First-principles data

[r2SCAN+rVV10] Cs2ThSe3 (C2/m): distance between the nearest thorium and selenium atoms = 2.94 angstrom, distance between the nearest cesium and selenium atoms = 3.40 angstrom
[r2SCAN+U] RbCuMn2Cl7 (I-4m2): distance between the nearest copper and chlorine atoms = 2.34 angstrom, distance between the nearest manganese and chlorine atoms = 2.44 angstrom, distance between the nearest rubidium and chlorine atoms = 3.41 angstrom
[DFT-r2SCAN] Sc3Ru3Ge2P (P-62m): distance between the nearest ruthenium and phosphorus atoms = 2.38 angstrom, distance between the nearest ruthenium and germanium atoms = 2.67 angstrom, distance between the nearest scandium and germanium atoms = 2.72 angstrom
[DFT-r2SCAN] Sc2RuAl4Ge2 (I4/mmm): distance between the nearest ruthenium and aluminum atoms = 2.46 angstrom, distance between the nearest scandium and germanium atoms = 2.76 angstrom
[DFT-r2SCAN] Y5Mg (P4/mmm): distance between the nearest yttrium and magnesium atoms = 3.31 angstrom, Y–Y nearest-neighbor distance = 3.54 angstrom
[DFT-r2SCAN] NpPuO4 (R-3m): distance between the nearest neptunium and oxygen atoms = 2.33 angstrom, distance between the nearest plutonium and oxygen atoms = 2.33 angstrom
[DFT-r2SCAN] K2Zn2Mo3O12 (P21/c): distance between the nearest molybdenum and oxygen atoms = 1.72 angstrom, distance between the nearest zinc and oxygen atoms = 2.01 angstrom, distance between the nearest potassium and oxygen atoms = 2.66 angstrom
[DFT-r2SCAN] La2Pt3CuAs4 (P-4m2): distance between the nearest platinum and arsenic atoms = 2.50 angstrom, distance between the nearest copper and arsenic atoms = 2.56 angstrom, distance between the nearest lanthanum and platinum atoms = 3.30 angstrom
[DFT-r2SCAN] NdHg (Pm-3m): distance between the nearest neodymium and mercury atoms = 3.30 angstrom
[DFT-r2SCAN] La2Ni3Ga6 (P-62m): distance between the nearest nickel and gallium atoms = 2.40 angstrom, distance between the nearest lanthanum and gallium atoms = 3.15 angstrom
[DFT-r2SCAN] Rb3PbZn2F9 (P-3m1): distance between the nearest zinc and fluorine atoms = 2.01 angstrom, distance between the nearest lead and fluorine atoms = 2.40 angstrom, distance between the nearest rubidium and fluorine atoms = 2.96 angstrom
[DFT-r2SCAN] RaReH9 (P63/mmc): distance between the nearest rhenium and hydrogen atoms = 1.66 angstrom, distance between the nearest radium and hydrogen atoms = 2.85 angstrom
[DFT-r2SCAN] Rb2Ti(PO4)2 (P-3): distance between the nearest phosphorus and oxygen atoms = 1.52 angstrom, distance between the nearest titanium and oxygen atoms = 1.95 angstrom, distance between the nearest rubidium and oxygen atoms = 2.83 angstrom
[DFT-r2SCAN] HfZrPt4Zn2 (P4/mmm): distance between the nearest hafnium and platinum atoms = 2.79 angstrom, distance between the nearest platinum and zinc atoms = 2.79 angstrom, distance between the nearest zirconium and platinum atoms = 2.82 angstrom
[DFT-r2SCAN] HfNiBC (P4/nmm): distance between the nearest boron and carbon atoms = 1.52 angstrom, distance between the nearest nickel and boron atoms = 2.06 angstrom, distance between the nearest hafnium and carbon atoms = 2.18 angstrom
[DFT-r2SCAN] Zn7Al (I4/mmm): Zn–Zn nearest-neighbor distance = 2.72 angstrom, distance between the nearest zinc and aluminum atoms = 2.74 angstrom
[DFT-r2SCAN] ScAgGa2 (P4/mmm): distance between the nearest silver and gallium atoms = 2.90 angstrom, distance between the nearest scandium and gallium atoms = 2.90 angstrom
[r2SCAN+rVV10] Cs6Ho21Te34Cl (C2/m): distance between the nearest holmium and tellurium atoms = 2.92 angstrom, distance between the nearest cesium and chlorine atoms = 3.53 angstrom
[r2SCAN+rVV10] Rb2SrHgCl6 (P21/c): distance between the nearest mercury and chlorine atoms = 2.64 angstrom, distance between the nearest strontium and chlorine atoms = 2.84 angstrom, distance between the nearest rubidium and chlorine atoms = 3.26 angstrom
[DFT-r2SCAN] Ti3PdN (Cmcm): distance between the nearest titanium and nitrogen atoms = 2.07 angstrom, distance between the nearest titanium and palladium atoms = 2.64 angstrom
[r2SCAN+U] La3Cr2CmV2O12 (Pmm2): distance between the nearest chromium and oxygen atoms = 1.96 angstrom, distance between the nearest vanadium and oxygen atoms = 1.96 angstrom, distance between the nearest lanthanum and oxygen atoms = 2.47 angstrom, Cm–O nearest-neighbor distance = 2.48 angstrom
[DFT-r2SCAN] Sr11Ir4O24 (I41/a): distance between the nearest iridium and oxygen atoms = 1.89 angstrom, distance between the nearest strontium and oxygen atoms = 2.38 angstrom
[r2SCAN+rVV10] Ba2TaSe2S2 (I4/mmm): distance between the nearest tantalum and sulfur atoms = 2.40 angstrom, distance between the nearest tantalum and selenium atoms = 2.68 angstrom, distance between the nearest barium and selenium atoms = 3.23 angstrom
[r2SCAN+U] La4Mn3TiO12 (P-1): distance between the nearest manganese and oxygen atoms = 1.91 angstrom, distance between the nearest titanium and oxygen atoms = 1.96 angstrom, distance between the nearest lanthanum and oxygen atoms = 2.40 angstrom
[DFT-r2SCAN] CmTiO4 (P2/c): distance between the nearest titanium and oxygen atoms = 1.89 angstrom, Cm–O nearest-neighbor distance = 2.25 angstrom
[DFT-r2SCAN] CuTaO3 (R-3): distance between the nearest tantalum and oxygen atoms = 1.94 angstrom, distance between the nearest copper and oxygen atoms = 2.05 angstrom
[DFT-r2SCAN] Sc3Ni (Pnma): distance between the nearest scandium and nickel atoms = 2.53 angstrom
[r2SCAN+rVV10] (NO2)BF4 (P21/c): distance between the nearest nitrogen and oxygen atoms = 1.11 angstrom, distance between the nearest boron and fluorine atoms = 1.40 angstrom
[DFT-r2SCAN] Rb2CdNpO6 (Fm-3m): distance between the nearest neptunium and oxygen atoms = 1.99 angstrom, distance between the nearest cadmium and oxygen atoms = 2.29 angstrom, distance between the nearest rubidium and oxygen atoms = 3.03 angstrom
[DFT-r2SCAN] Sc5Ru4Ir (P4/mmm): distance between the nearest scandium and ruthenium atoms = 2.75 angstrom, distance between the nearest scandium and iridium atoms = 2.79 angstrom
[r2SCAN+rVV10] Fr2Cu2TiS4 (P42/mcm): distance between the nearest titanium and sulfur atoms = 2.27 angstrom, distance between the nearest copper and sulfur atoms = 2.35 angstrom, distance between the nearest francium and sulfur atoms = 3.62 angstrom
[DFT-r2SCAN] ordered LaGe0.5Si0.5 (Pmc21): distance between the nearest germanium and silicon atoms = 2.59 angstrom, distance between the nearest lanthanum and germanium atoms = 3.17 angstrom, distance between the nearest lanthanum and silicon atoms = 3.17 angstrom